{"compound": "AlN(10-10), with one NH2 on each top Al and one H on each top N, after adsorbing 6.5 HCl per nm²", "system": "0.93 nm² surface cell", "method": "r²SCAN+rVV10", "remark": "from a provisional projection", "mean ICOHP for H-N pairs where the added H binds to 1 N [eV]": -8.50, "ICOBI_avg (H–N) for added H with 1 H–N bonds": 0.80}
{"compound": "β-Si3N4(0001) with 6.0 F and 6.0 NH per nm², after adsorbing 5.3 HF per nm²", "system": "1.50 nm² cell", "method": "r²SCAN+rVV10", "remark": "a rebuilt layer, which a real surface needn't reach; from a provisional projection", "mean ICOHP for H-N pairs where the added H binds to 1 N [eV]": -8.59, "ICOBI_avg (H–N) for added H with 1 H–N bonds": 0.80}
{"compound": "aminated (001) surface of monoclinic HfO2, bearing bridging NH2 and OH at 3.8 and 3.8 nm⁻², respectively, after adsorbing 7.6 HCl per nm²", "system": "1.05 nm² surface cell", "method": "r²SCAN+rVV10", "remark": "a rebuilt layer, which a real surface needn't reach; from a provisional projection; the starting surface has a lower form", "mean ICOHP for H-N pairs where the added H binds to 1 N [eV]": -8.44, "ICOBI_avg (H–N) for added H with 1 H–N bonds": 0.80}